First-principles data

[r2SCAN+rVV10] epitaxial Mo strained to the in-plane lattice of Rh(111) (remark: this method missed its lab check on wetting; the slab's magnetism may be an artefact): ΔE per atom for adding monolayer 1 from unstrained bulk metal (< 0 for wetting) = 0.21 eV, incremental formation energy per atom of layer 2 vs. unstrained bulk metal = 0.38 eV, incremental formation energy per atom of layer 3 vs. unstrained bulk metal = 0.44 eV, formation energy of the first monolayer per unit area, from the bulk metal and the bare substrate = 0.53 J/m2, binding energy per atom of the first monolayer relative to free atoms (positive = bound) = 5.78 eV, energy cost per atom of placing the first monolayer in the second layer, with the substrate's top layer above it = -0.83 eV
[HSE06-D3(BJ)//r2SCAN+rVV10] amorphous SiO₂ with 4.1 OH per 100 Å² of surface, reaction O-[C4H12NSi]* + Ru(acac)3 → O-Ru(acac)2* + [C4H12NSi]acac (Ru(acac)3 = tris(acetylacetonato)ruthenium) at a full inhibitor layer of bis(dimethylamino)dimethylsilane (bound by SiMe2(NMe2)2 + H* → SiC4H12N* + C2H7N; 2.1 per nm²), in-plane cell area 1.45 nm² (remark: not checked against measurements; one patch of a glass that a learned potential made; the slab has a lower form): energy of the adsorbed products relative to the separated reactants = 2.24 eV, reaction energy to the fully separated products, referenced to the separated reactants = 2.26 eV
[r2SCAN+rVV10] bare, unpassivated (110) RuAl, surface Ru atom (bonded to 6 Al and 4 Ru, and to C of the adsorbate; 0.1 Å above the adsorbate-free surface's top heavy atom; one of 2 alike) beside reacted HfCp(NMe2)3 (split into C11H22HfN3 (on Al and Ru) and H (on Ru)), areal coverage of 1.00 per square nanometer (remark: other products may be lower): min. Ru-Al bond distance = 2.55 Å, largest bonded Ru–Al distance = 2.64 Å, shortest Ru–Ru bond length = 2.94 Å, upper end of the Ru–Ru bond-length range = 3.08 Å, surface–adsorbate Ru–C bond length = 2.38 Å
[RPBE//rev-vdW-DF2] reaction 5/2 RuSi(s) + Ru(CO)5(g) → 5/2 SiO2(s) + 7/2 Ru(s) + 5 C(s) (remark: this method missed its lab check, putting depositions too far uphill): reaction energy from total electronic energies = -8.75 eV, reaction Gibbs energy at 200 °C with all gaseous species at partial pressures of 1 bar = -6.70 eV, reaction Gibbs energy at 300 °C with all gaseous species at partial pressures of 1 bar = -6.31 eV, reaction Gibbs energy at 400 °C with all gaseous species at partial pressures of 1 bar = -5.91 eV
[r2SCAN meta-GGA] amorphous phase of In-Ga-Zn-O with 3:2:1 cation stoichiometry, In atom (bonded to 5 O; 3.87 Å from the defect) at an O vacancy (charge 0; the missing O was bonded to 2 In and 1 Ga; nearest metals In at 1.7 Å, In at 1.8 Å, Ga at 2.4 Å, In at 3.0 Å and Ga at 3.4 Å) (remark: such values missed their lab check, which had only other elements; a learned potential made the glass): C_Q (e²qQ/h) of ¹¹⁵In = 168 MHz, EFG asymmetry parameter η = 0.30
[HSE06 on r2SCAN geometries] amorphous InGaZnO₄ cooled from the melt at 3 K/ps, O atom (bonded to 2 In, 1 Ga and 1 Zn; 3.23 Å from the defect) at an O vacancy (charge 0; the missing O was bonded to 1 Ga and 2 Zn; nearest metals Zn at 1.5 Å, Ga at 1.7 Å, Zn at 1.9 Å, Zn at 3.2 Å and Zn at 3.5 Å) (remark: such values missed their lab check; a learned potential made the glass): nuclear quadrupole coupling constant C_Q of ¹⁷O = 2.80 MHz
[r2SCAN ΔSCF on r2SCAN+rVV10 geometries] bare Ir(111) slab, surface Ir atom (bonded to 9 Ir, and to S of the adsorbate; 0.1 Å above the adsorbate-free surface's top heavy atom; one of 3 alike) beside adsorbed atomic S, areal coverage of 0.98 per square nanometer: Ir 4f7/2 XPS peak position on a Fermi-referenced binding-energy scale calibrated with one measured line = 60.56 eV, Ir 4f7/2 relative binding energy (substrate line set to zero) = -0.25 eV, ΔBE_initial(Ir 4f7/2) vs. substrate peak = -0.33 eV, ΔBE_final(Ir 4f7/2) vs. substrate peak = 0.08 eV
[r2SCAN meta-GGA] amorphous phase of In-Ga-Zn-O with 4:2:3 cation stoichiometry, O atom (bonded to 2 In and 2 Ga; 3.37 Å from the defect) at an O vacancy holding one H (charge -1; as H on metal; the missing O was bonded to 2 In and 2 Ga; nearest metals In at 1.5 Å, Zn at 1.7 Å, In at 2.3 Å, Ga at 2.8 Å and Ga at 3.7 Å) (remark: not checked against measurements; a learned potential made the glass; metals trap two of the electrons, and in HSE06 such forms are almost never as stable as charge +1; without the cell's charged background, about 0.2 eV higher per unit of positive charge; with the core hole its sign may differ): initial-state O 1s core-level shift (CLS) from the mean O binding energy in the defect-free film = 0.55 eV, initial-state O 1s core-level binding energy shift relative to the same atom in the defect-free structure = -0.01 eV
[rev-vdW-DF2] Pd(111) with one top-layer Pd atom replaced by Ru (remark: this method missed its lab check on pure metals; magnetic, but relaxed without spin): Ru_Pd defect formation energy with chemical potentials from solid Ru and solid Pd = 0.96 eV, energy of segregation from the corresponding site 4.5 Å deep to this site (negative if favorable) = 0.46 eV
[r2SCAN+rVV10] wurtzite GaN alloyed with Mg and Si at 16.7% and 16.7% of the cation sites, respectively, relaxed lattice parameters and positions (zero stress), one Ga₃₂Mg₈Si₈N₄₈ SQS, no configurational averaging: average Born dynamical charge of N transverse to the c axis = -2.59 e, average Born effective charge of N along the c axis = -2.71 e
[ωB97M-V//ωB97X-D3(BJ)] the gas-phase dissociation Ru(chd)⁻ → Ru⁻ + chd, chd: 1,3-cyclohexadiene (remark: not checked against measurements; an atom's spin-orbit lowering may be too small): dissociation energy at 0 K = 1.59 eV
[transition-state theory on rev-vdW-DF2//r2SCAN+rVV10] Ru(0001) (clean surface), (1-ethyl-1,4-cyclohexadiene)(ethylbenzene)ruthenium adsorbed on a full inhibitor layer of trimethoxy(propyl)silane (bound by Si(nPr)(OMe)3 → SiC6H15O3* + ½ H2; 1.9 per nm²), in-plane cell area 1.57 nm², pressure of the gas 10 Pa (remark: not checked against measurements; with estimated vibrations): log10 θeq of the intact molecule at 250 °C, neglecting reactions = -9.0
[r2SCAN+rVV10] a shorted capacitor of tetragonal (P4mm) BaTiO3 (001) between Pt(001) electrodes, 17 cation planes thick, ending in TiO2, fcc Pt strained to fit the film, abrupt single-domain model (remark: not checked against measurements; carriers spilled into the film in r2SCAN+rVV10, so barriers and fields reflect a pinned band edge, not the interface): out-of-plane polarisation P⊥ (film-centre structure, zero field) = 26.1 μC/cm2, electric displacement field at the center of the film = 25.2 μC/cm2
[r2SCAN meta-GGA] amorphous indium-tungsten oxide with a cation ratio of In:W = 5:1 (remark: a learned potential made the glass; not checked against measurements): mean In–O bond length = 2.179 Å, mean W–O bond length = 1.914 Å, mean coordination number (CN) of In = 5.53, mean coordination number (CN) of W = 5.42, mean coordination number (CN) of O = 3.15
[LAK with a full core hole on r2SCAN geometries] amorphous InGaO_x (In/Ga = 1/1), O atom (of a hydroxyl; neighbours In at 2.07 Å (which has 4 O), In at 2.18 Å (5 O); H at 0.981 Å; 0.98 Å from the defect) at interstitial H (charge +1; as a hydroxyl; nearest metals In at 2.6 Å, In at 2.7 Å, Ga at 2.8 Å, In at 2.8 Å and Ga at 2.9 Å) (remark: such values missed their lab check; a learned potential made the glass): chemical shift of the O K absorption edge onset vs. the same atom with the defect absent = 2.72 eV, O K-edge XAS spectral centroid relative to that of the same atom in the absence of the defect = 1.19 eV
[rev-vdW-DF2] HCOO/Mo(321), slab cell with a surface area of 1.11 nm² (remark: a forced packing, past saturation): integral formation energy per adsorbate at 12.6 nm⁻² coverage, vs. H₂O(g), CH₄(g) and H₂(g) = 1.01 eV
[PBEsol + harmonic transition-state theory on rescaled r2SCAN geometries and vibrations] Al₃Ti (I4/mmm), interstitial oxygen (Oᵢ) diffusion, along the slowest axis, only weakly anisotropic (remark: not checked against measurements): log10 of the diffusion coefficient in m²/s at 100 °C = -12.6, log10 of the diffusion coefficient in m²/s at 400 °C = -9.7, log10 of the diffusion coefficient in m²/s at 800 °C = -8.5, activation energy for diffusion from the Arrhenius slope at 400 °C = 0.45 eV, log10 of the diffusion pre-exponential factor D0 (m²/s) at 400 °C = -6.3
[HSE06 hybrid DFT] Au₃Rb₂ (Immm), relaxed using the r2SCAN functional, a the shortest axis and c the longest: ballistic conductance per unit area across the (111) plane = 0.294 ×10¹⁵ S/m²
[HSE06 hybrid DFT] an O vacancy with added 2 H near the interface of amorphous HfO2 on amorphous In3GaZn2O8, 0.5 Å into the amorphous In3GaZn2O8 from interface 2 (remark: one site in one model; the defect moves or rebonds away from this site; a lower structure may be missing; the passivant doesn't stay bonded at the defect; its depth differs with its charge; not checked against measurements): dissociation energy into 2 separate interstitial H atoms 6.3 Å into amorphous In₃GaZn₂O₈ (positive if bound), Fermi level at the valence band maximum of amorphous In₃GaZn₂O₈ = -0.89 eV, BE (positive if bound) vs. 2 separate interstitial H 6.3 Å into a-In₃GaZn₂O₈, EF at the a-In₃GaZn₂O₈ gap centre = -0.89 eV, binding energy (positive if bound) relative to 2 separate atoms of interstitial H 6.3 Å into the amorphous In₃GaZn₂O₈, Fermi level at the CBM of amorphous In₃GaZn₂O₈ = -0.89 eV
[DFT (PBEsol)] the Σ27 (115)[1-10] symmetric tilt grain boundary in fcc Cu (remark: not checked against measurements; may depend on the cell's size): separation energy = 3.25 J/m2
[B2GP-PLYP-D3(BJ)//ωB97X-D3(BJ)] gas-phase dissociative electron attachment e⁻ + As(vinyl)2 → As(vinyl)⁻ + C2H3 (remark: not checked against measurements): thermochemical threshold Eth(0 K) = 2.03 eV
[RPBE on rescaled PBEsol geometries] Rh (Fm-3m), (701) face, off-cut from (100), not reconstructed (remark: not checked against measurements): workfunction = 4.7 eV; vs observed: Rh (Fm-3m): work function 4.98 eV (thermionic emission)
[r2SCAN+rVV10] a free-standing (111) film of 6 cation layers cut from polar orthorhombic (Pca21) Hf0.5Zr0.5O2, polar axis c, Hf and Zr in alternate planes, bare (remark: not checked against measurements): layer-resolved ECoN, cation layer 1 from the positive (P+) polar surface = 5.6, layer-resolved ECoN, cation layer 2 from the positive (P+) polar surface = 6.6, layer-resolved ECoN, cation layer 3 from the positive (P+) polar surface = 6.6, layer-resolved ECoN, cation layer 4 from the positive (P+) polar surface = 6.6, layer-resolved ECoN, cation layer 5 from the positive (P+) polar surface = 6.6, layer-resolved ECoN, cation layer 6 from the positive (P+) polar surface = 5.7
[PBE0-D3(BJ) on r2SCAN+rVV10 geometries] amorphous HfAl2O5, one H2O molecule (remark: not checked against measurements; a learned potential made the glass; for the intact gas, which may also react with the glass; may be too low, as a cell with no path isn't counted; in some cells counted from a lower form of the glass, or the gas reacts beyond the saddle): median diffusion barrier over 2 cells (highest point on the lowest-barrier path through the glass, relative to the lowest-energy site) = 2.46 eV